Computed values

A neutral Ag vacancy (site 1 of 6) in Pt₅Ag₆ (Cm) (supercell of 33 atoms) was studied in HSE06 hybrid DFT, where its density of states N(E) averaged over approximately E_F ± 0.4 eV equals 0.366 states/eV per atom. The (100) surface of Co₆Pd (I4/mmm) (5.1 Å thick film) was studied in DFT (PBEsol), where its maximum site-projected spin moment equals 1.927 Bohr magnetons.